First-principles data

HISS predicts that H_O (one H on an O site) in amorphous In-Ga-Sn oxide with In:Ga:Sn = 1:1:1 (remark: a learned potential made the glass; not checked against measurements) has a std. dev. of ΔE_r per H over sites, vacancy filled from H2 gas, charge 0 when empty and +1 when filled, Fermi level at the conduction band minimum of 0.64 eV and a std. dev. of ΔE_r per H over sites, vacancy filled from H2 gas, charge +2 when empty and +1 when filled, Fermi level at the conduction band minimum of 0.31 eV. rev-vdW-DF2//r2SCAN+rVV10 predicts that GaMe3 adsorbed on Si(100)-(2×1), with one Br on each dimer atom (non-dissociative adsorption, θ = 0.85 nm⁻²) (remark: not checked against measurements; at best metastable, as a reacted form is lower in r2SCAN+rVV10) has an adsorbate binding energy E_b (more negative = stronger binding) of -0.36 eV.